Simulation summary

1. AuCu I, Ge substitutional on Au, 1-in-16 replacement: HSE12 (remark: doubtful: it relaxed to a cell whose proportions differ from the given one's by over 8%) density of states within about 0.4 eV of the Fermi level 0.215 states/eV per atom
2. Al6Ir3Rh (#156): BLYP density of states within about 0.4 eV of the Fermi level 0.468 states/eV per atom
3. Co3Pd2 (#156): hybrid DFT (HSE06) (remark: doubtful: the cell isn't fully relaxed) density of states within about 0.4 eV of the Fermi level 0.375 states/eV per atom, spin polarisation near the Fermi level -39.31 %, largest spin moment on one atom 2.360 μB
4. Cd4Pd3 (#71): DFT (PBEsol) density of states within about 0.4 eV of the Fermi level 0.297 states/eV per atom
5. Ge6HfTi8V (#121): DFT (PBEsol) density of states within about 0.4 eV of the Fermi level 0.888 states/eV per atom, energy of mixing from Ti4VGe3 and Ti4HfGe3 in the I4/mcm structure -1.175 meV/atom
6. Y2AgAl8 (Cmmm), Sn substituting for Al (site 2 of 3), 1 in 24: TPSS density of states within about 0.4 eV of the Fermi level 0.386 states/eV per atom
7. Cu6Ga6Zr (#71): DFT (r2SCAN) density of states within about 0.4 eV of the Fermi level 0.237 states/eV per atom
8. Cu2RhTi3 (#123): DFT (PBEsol) density of states within about 0.4 eV of the Fermi level 1.132 states/eV per atom, spin polarisation near the Fermi level 0.45 %, largest spin moment on one atom 0.455 μB
9. C2Hf3N2Ti (#12): N12 density of states within about 0.4 eV of the Fermi level 0.279 states/eV per atom
10. NbRhCu4 (F-43m): LAK density of states within about 0.4 eV of the Fermi level 0.358 states/eV per atom
11. Au2PdZn3Zr3 (#189), neutral interstitial H atom, periodic cell with 27 atoms: DFT (r2SCAN) density of states within about 0.4 eV of the Fermi level 0.579 states/eV per atom
12. Bi2Hf3P2Zr (#156): DFT-LDA density of states within about 0.4 eV of the Fermi level 0.333 states/eV per atom
13. Ni6Ta7 (#166), Nb substitutional on Ta (15-fold site), 1-in-28 replacement: hybrid DFT (HSE06) density of states within about 0.4 eV of the Fermi level 0.626 states/eV per atom
14. Sc4SiTe3 (#139), I substitutional on Te (site 1 of 2), 1-in-15 replacement: DFT (r2SCAN) density of states within about 0.4 eV of the Fermi level 0.480 states/eV per atom
15. Al8LaMg3 (#143): LDA+SOC density of states within about 0.4 eV of the Fermi level 0.435 states/eV per atom
16. α-Sn (Fd-3m): PBEsol+SOC density of states within about 0.4 eV of the Fermi level 0.095 states/eV per atom